crystal	space group	case	method	lowest ω<sub>opt</sub>(Γ) (< 0 if imaginary) [cm⁻¹]
Ge5Si3	P3m1	+3.6% uniaxial strain along [1-100]	GFN1-xTB (tight binding)	44.83